DFT results

Formula & System & Functional & Remark & Result \\
\hline
(di-sec-butylamino)silane adsorbed on bare Cu(111) & non-dissociative adsorption, θ = 1.14 nm⁻² & r2SCAN+rVV10 & - & shortest bond from adsorbate Si to surface Cu 2.35 Å; shortest bond from adsorbate H to surface Cu 1.61 Å; largest change in Si-H bond length on adsorption 0.185 Å; largest change in Si-N bond length on adsorption 0.031 Å; largest change in C-N bond length on adsorption 0.016 Å \\
monoclinic ZrO$_{2}$ & iron atom occupying a zirconium lattice site ($\mathrm{Fe_{Zr}}$), charge 0, spin 2, about C1 symmetry, nucleus: Zr with 7 O at 2.04 to 2.27 Å, 3.15 Å from the atom with the most spin & HSE06 & not checked against measurements; the ground state is unsure & quadrupole coupling eQVzz/h of ⁹¹Zr -21.9 MHz; field-gradient asymmetry η 0.18 \\
amorphous InGaZnO$_{4}$ & H on metal at an O vacancy holding one H (charge -1; with two electrons trapped on metals) & r2SCAN & such values missed their lab check, which had only other elements; a learned potential made the glass; some sites may ionize in a larger cell; some sites aren't minima in HSE06; some sites include a lasting rearrangement of the glass; most sites are probably less stable than at charge +1 & size of the quadrupole coupling C_Q of ²H (mean over 47 sites) 0.066 MHz; size of the quadrupole coupling C_Q of ²H (lowest of 47 sites) 0.028 MHz; size of the quadrupole coupling C_Q of ²H (highest of 47 sites) 0.102 MHz; scatter (1σ) of the size of the quadrupole coupling C_Q of ²H (over 47 sites) 0.015 MHz; size of the quadrupole coupling C_Q of ²H (mean over the 5 sites where it's bonded to 1 Ga) 0.076 MHz; size of the quadrupole coupling C_Q of ²H (mean over the 10 sites where it's bonded to 1 Ga and 1 Zn) 0.071 MHz \\
gas-phase reaction Si(CH3)3(OC(CF3)(CHC(CF3)(O))) → Si(CH3)3(OH) + CF3CCC(CF3)O & - & optB88-vdW//PBE0-D3(BJ) & not checked against measurements & reaction enthalpy at 298 K 192.3 kJ/mol \\